[r2SCAN+rVV10] hydroxylated (0001) surface of α-Al2O3 with a bridging OH density of 15.3 nm⁻², Al atom (bonded to 4 Cl) of intact adsorbed Al2Cl6, θ = 0.73 nm⁻² (remark: partly dissociated, with a bond stretched by over 18%): min. Al-Cl bond distance = 2.09 angstrom, longest Al–Cl bond length = 2.25 angstrom, perpendicular height above the outermost heavy atom of the adsorbate-free substrate = 3.7 angstrom